Within HSE06, Fe2Si7GeAs3P5 (P1) (remark: doubtful: it includes the strain energy of another functional's geometry) is found to have a Fe2Si8As3P5–Fe2Ge8As3P5 mixing energy (P1 endmembers as reference) of 9.534 meV atom⁻¹.